DFT results

r²SCAN-L predicts that a phosphorus substitutional on oxygen (3-fold site) in Sr2InSbO6 (C2/m) (site fraction 1/18) has a total spin magnetic moment of the cell of 1 Bohr magnetons and a maximum spin magnetic moment on a single atom of 0.354 Bohr magnetons.